BaMg3GeN4 in Cm, no. 8
functional: DFT-r2SCAN
remark: signs depend on the cell's orientation
electrooptic constant r42: 0.97 pm/V
electrooptic constant r23: -0.87 pm/V
electrooptic constant r11: -0.28 pm/V
electrooptic constant r33: 0.23 pm/V

LaP3O9·3H2O in P-6
functional: DFT-r2SCAN
clamped-ion dielectric permittivity ε(∞): 2.53
ε_0 − ε_∞: 3.95
index of refraction: 1.59
birefringence Δn: 0.054
below-gap reflectance: 0.052
electronic contribution to the polarizability: 19.4 Å³ per formula unit

BaDyFe4O7 in P1, no. 1
functional: r2SCAN+U and HSE06
piezoelectric stress coefficient e_33 maximized over crystal orientation: 1.58 C/m2
largest longitudinal piezoelectric charge coefficient: 16.7 pC/N
largest shear piezoelectric modulus d: 35.5 pC/N
magnitude of the hydrostatic piezoelectric coefficient d_h: 3.8 pC/N
max. longitudinal piezo voltage constant g: 81.7 mV m/N
maximum piezoelectric coupling k² for the thickness mode: 7.2 %

Na2Cd(SO4)2 in C2/c, holes
functional: HSE06 + spin-orbit coupling
maximum PF/τ at 300 K: 11 ×10¹⁰ W/(m K² s)
maximum PF/τ at 600 K: 15 ×10¹⁰ W/(m K² s)
maximum PF/τ at 900 K: 15 ×10¹⁰ W/(m K² s)

pseudowollastonite (calcium metasilicate) in C2/c, no. 15
functional: DFT-r2SCAN
average on-site force constant of Ca: 116 N/m
average on-site force constant of Si: 773 N/m
average on-site force constant of O: 317 N/m

Ba4BiSbO in I4mm
functional: DFT-r2SCAN
remark: signs depend on the cell's orientation
second-harmonic generation coefficient d33: 49.1 pm/V
second-harmonic generation coefficient d31: -15.6 pm/V

rhombohedral lanthanum gallate in R-3c, no. 167
functional: DFT-r2SCAN
strongest IR peak position: 312 cm⁻¹
maximum IR mode intensity: 2037 km/mol
total integrated IR intensity: 4425 km/mol
maximum polar LO phonon wavenumber: 661 cm⁻¹

BaAg2TiS4 in I222, no. 23
functional: r2SCAN + spin-orbit coupling
remark: The undoped crystal's own electrons and holes change the coefficient by 10 μV/K or more up to 10¹⁸ per cm³ at 600 K and up to 10¹⁹ at 900 K, and the second set's often at heavier doping and lower temperature too. Those values hang on the gap, and on giving electrons and holes the same relaxation time. r2SCAN usually makes a gap too narrow. HSE06 gives these bands a gap of 1.25 eV
thermoelectric power of the undoped crystal parallel to the a axis at 300 K: 733 μV K⁻¹
thermoelectric power of the undoped crystal parallel to the a axis at 600 K: 386 μV K⁻¹
thermoelectric power of the undoped crystal parallel to the a axis at 900 K: 275 μV K⁻¹
b-axis Seebeck coefficient α_b (undoped, T = 300 K): 730 μV K⁻¹
b-axis Seebeck coefficient α_b (undoped, T = 600 K): 388 μV K⁻¹
b-axis Seebeck coefficient α_b (undoped, T = 900 K): 283 μV K⁻¹